Simulation summary

When the reaction O-H* + Ti(OiPr)4 → O-Ti(OiPr)3* + iPrOH (first ligand exchange) on hydroxylated monoclinic ZrO2(001), with 7.5 bridging OH per nm² (1.07 nm² cell) is calculated with transition-state theory on ωB97M-V//r2SCAN+rVV10 (remark: r2SCAN+rVV10 missed its lab check on barriers; crowded by its periodic images; the products lie above the transition state), the log₁₀ of the first-order rate constant for reaction from the adsorbed state, in s⁻¹, at 100 °C is 10.0, the log₁₀ of the first-order rate constant for reaction from the adsorbed state, in s⁻¹, at 200 °C is 10.5, the log₁₀ of the first-order rate constant for reaction from the adsorbed state, in s⁻¹, at 300 °C is 10.9 and the log₁₀ of the first-order rate constant for reaction from the adsorbed state, in s⁻¹, at 400 °C is 11.1.

We ran scalar-relativistic ωB97M-V on a pair of neutral Be and Cs atoms in vacuum (lowest electronic state found, head-on collision, by centre-of-mass energy) (remark: not checked against measurements) and found that its turning-point distance for a collision energy of 1 eV is 2.494 angstrom, its turning-point distance for a collision energy of 3 eV is 2.048 angstrom, its turning-point distance for a collision energy of 10 eV is 1.539 angstrom, its turning-point distance for a collision energy of 30 eV is 1.208 angstrom, its turning-point distance for a collision energy of 100 eV is 0.864 angstrom and its turning-point distance for a collision energy of 300 eV is 0.607 angstrom.

When an In atom (bonded to 4 O; 3.52 Å from the defect) at an O vacancy (charge 0; the missing O was bonded to 2 In, 1 Ga and 1 Zn; nearest metals Zn at 1.8 Å, In at 1.9 Å, In at 2.7 Å, Ga at 3.3 Å and Ga at 3.5 Å) in amorphous InGaZnO4 (cooled at 270 K/ps) is calculated with LAK on r2SCAN geometries (remark: such values missed their lab check, which had only other elements; a learned potential made the glass; includes a lasting rearrangement of the glass), the ¹¹⁵In quadrupolar coupling constant C_Q is -137 MHz.

We ran transition-state theory on rev-vdW-DF2//r2SCAN+rVV10 on bis(ethylcyclopentadienyl)ruthenium adsorbed on a full inhibitor layer of acetic acid (bound by AcOH + OH* → C2H3O2* + H2O; 3.9 per nm²), less one molecule per cell, on amorphous Ta2O5 with 4.7 OH per 100 Å² of surface (1.27 nm² cell, gas at 10 Pa) (remark: not checked against measurements; one patch of a glass that a learned potential made; the slab has a lower form; with estimated vibrations) and found that its log10 of the equilibrium fractional coverage by the intact molecule at 250 °C, ignoring reactions is -3.3.

We ran PBEsol on HSE06 geometries on the F–N complex (FO–NO) in zinc oxide (charge +1, spin 1/2, about Cs symmetry, nucleus: Zn with 3 O at 1.95 to 1.97 Å and 1 N at 2.03 Å, 2.03 Å from the atom with the most spin, mean of 2 alike) and found that its ⁶⁷Zn quadrupolar coupling constant CQ is 9.96 MHz and its N↑ − N↓ in the atom's Voronoi cell is 0.054 electrons.

When a Ti atom occupying a B lattice site (TiB) in zinc-blende boron arsenide (neutral, 1 unpaired electron, Ti relaxed off the site, like an interstitial beside a vacancy, 1e20 defects/cm³) is calculated with PBEsol (partly with r2SCAN force constants) + T-matrix and Boltzmann transport (remark: the same calculation in r2SCAN missed its lab check; leaves out scattering by the defect's spin or reorientation; rough, as its electronic state depends on the k-points; sensitive to a small gap between the defect's levels), the lattice thermal conductivity suppression (1 − κL/κL,0) at 300 K is 94 % and the added lattice thermal resistivity Δ(1/κL) at 300 K is 12 m K/kW.

When the B–Sn complex (BSi–SnSi) in alpha-quartz silica (charge 0, spin 1/2, about C1 symmetry, nucleus: B with 4 O at 1.40 to 1.50 Å, part of the defect, 1.5 Å from the atom with the most spin) is calculated with r2SCAN on HSE06 geometries (remark: in a test radical the isotropic part was over 25% off the all-electron value), the isotropic hyperfine parameter a for ¹¹B is -19.8 MHz and the ¹¹B anisotropic hyperfine constant b (A∥ = a + 2b) is -2.38 MHz.

We ran HSE06 hybrid DFT on Au on Hf's site in monoclinic HfO2 (space group P21/c) (charge +2, spin 1/2, about C1 symmetry, nucleus: O with 4 Hf at 2.15 to 2.24 Å, 2.52 Å from the atom with the most spin) and found that its isotropic ¹⁷O HFCC is -6.08 MHz, its ¹⁷O dipolar hyperfine coupling T (A∥ = a_iso + 2T) is -4.97 MHz, its eQV_zz/h at the ¹⁷O nucleus is -0.59 MHz, its EFG asymmetry parameter η is 0.85, its N↑ − N↓ in the atom's Voronoi cell is 0.025 electrons and its l = 0 projected spin population in the atom's PAW sphere is 0.001 electrons.

We ran ωB97M-V//ωB97X-D3(BJ) on gaseous MoCpCl(CO) (name: carbonylchloro(cyclopentadienyl)molybdenum) and found that its ground-state spin multiplicity (2S + 1) is 3.

When Si-doped monoclinic Hf0.5Zr0.5O2 (P21/c) with 6.25% of cation sites substituted (clamped to the polar phase's (001) plane at -3% biaxial strain, in its own lowest orientation, one quasi-random Hf15Zr15Si2O64 cell) is calculated with r2SCAN+rVV10 (remark: not checked against measurements; the monoclinic phase is strongly distorted), the min(apc, bpc, cpc) is 4.872 angstrom, the intermediate pseudocubic lattice constant is 5.135 angstrom and the longest pseudocubic lattice constant is 5.440 angstrom.

When an O atom (bonded to 1 In, 1 Ga and 2 Zn at 1.82 to 2.37 Å) in amorphous multicomponent oxide with In, Ga and Zn cations in a mole ratio of 1:2:1 (defect-free, quenched sample 3) is calculated with LAK on r2SCAN geometries (remark: such values missed their lab check; a learned potential made the glass), the electric quadrupole coupling constant C_Q of the O-17 nucleus is 3.39 MHz.

When GaN (P63mc) at a doping level of 2.7×10²¹ cm⁻³ (6.25% substitution of Ga by Sn) (periodic array of neutral dopants, at the undoped r2SCAN lattice, no spin-orbit coupling) is calculated with TASK on r2SCAN geometries (remark: not checked against measurements), the penetration of the Fermi level into the rigid conduction band of the undoped host filled with as many electrons is 1.897 eV and the DOS at the Fermi level in the rigid-band approximation (undoped host, same electron density) is 3.5e+21 per eV per cm³.